Computed values

Calculations on an unsupported (110) film with a thickness of 1.05 nm, made of rhodium aluminide (RhAl) (Pm-3m) (slab of 5 atomic layers, ordered N adlayer (8 atoms/nm²) on the top surface) with DFT (r2SCAN) (remark: magnetic here, unlike the bulk, perhaps spuriously; functionals differ widely on its moments; the adsorbed layer is unstable against desorbing as molecules) yield a largest atomic magnetic moment of 0.17 μB, a lowest atomic magnetic moment (negative if opposed to the largest) of -0.01 μB and a net sum of the atomic magnetic moments (per 11-atom cell) of 0.26 μB.

Calculations on substitutional oxygen on the nitrogen site paired with substitutional carbon on the silicon site in beta-trisilicon tetranitride (P6_3/m) (charge 0, spin 1/2, on the N site with 3 Si at a mean 1.73 Å, about Cs symmetry, nucleus: N with 1 C at 1.46 Å and 2 Si at 1.76 to 1.78 Å, 1.46 Å from the atom with the most spin, mean of 2 alike) with DD-PBE0 on HSE06 geometries (remark: the sign means little, as η is near 1) yield a quadrupole coupling eQVzz/h of ¹⁴N of -3.57 MHz.

Calculations on tetrakis(dimethylamido)hafnium adsorbed on a full inhibitor layer of acetylacetone (enol) (bound by Hacac + OH* → C5H7O2* + H2O; 2.8 per nm²), less one molecule per cell, on native oxide of Co metal (wurtzite CoO(0001) model, 5.7 bridging OH groups per nm²) (1.40 nm² periodic slab model) with transition-state theory on r2SCAN+rVV10 (remark: not checked against measurements; it binds more strongly between the inhibitors; rates may be too high at low temperature; with estimated vibrations) yield a log10 of the prefactor of molecular desorption in s⁻¹ (250 °C) of 19.1.

Calculations on an extra In atom in amorphous SiBCN with 8% H (charge +3, Fermi level at mid-gap, mean over cells' lowest sites) with r2SCAN+rVV10 on r2SCAN geometries (remark: not checked against measurements; the glass is a bond-switching model; the guest binds to a flaw of the glass in some cells; the glass settled further in some cells) yield a solution energy (against bulk In) of 2.33 eV and a solution energy (against a free In atom) of -0.32 eV.

Calculations on substitutional palladium on the silicon site in α-quartz silicon dioxide (net spin moment: 1 μB for charge -1, 0 μB for charge -2, metastable defect configuration for charge -1) with HISS (remark: a lower state was found; such values missed their lab check) yield a relaxation energy (charge -1, from the geometry of charge -2) of 1.24 eV, a Huang Rhys factor (charge -1, from the geometry of charge -2) of 48, an effective phonon energy (charge -1, along the -1/-2 configuration coordinate) of 20 meV, a relaxation energy (charge -2, from the geometry of charge -1) of 1.27 eV, a Huang Rhys factor (charge -2, from the geometry of charge -1) of 39 and an effective phonon energy (charge -2, along the -1/-2 configuration coordinate) of 26 meV.

Calculations on SiH3N(CH3)2(ads) on NiSi(111) with Ni/Si termination with rev-vdW-DF2 (remark: some starts fell apart, so it may be short-lived) yield a shortest bond from adsorbate N to surface Si of 2.02 Å, a C-N bond length within the adsorbate of 1.50 Å, a N-Si bond length within the adsorbate of 1.85 Å and a longest Si-H bond length within the adsorbate of 1.50 Å.

With a mean-field microkinetic model on optB88-vdW//rev-vdW-DF2 (worse than guessing on published processes), we obtain for thermal ALD of Ir on Ir(111) from IrCp(CO)2, then O2, then NH3 (doses: 10 Pa for 2 s then 100 Pa for 10 s then 100 Pa for 10 s, with 5 s purges) (remark: this model missed its lab check; the precursor already loosens a ligand as it lands; the model has no sink for the precursor's carbon, so any that stays limits growth; self-limited growth; the outcome rests on a by-product's vapour pressure, which is very unsure) a net Ir growth per cycle (400 °C) of 2.2 atoms/nm².

Calculations on an ordered monolayer of the alkyne C6H10 (R-C≡CH → RCC* + ½ H2, R = butyl) on unmodified TiN (100) surface (3.74 molecules per square nanometre, with 1 in the computational cell) with rev-vdW-DF2 (remark: this kind of calculation missed its lab check) yield a monolayer thickness (from the uncoated surface's top atom to the molecules', not counting H) of 5.0 Å.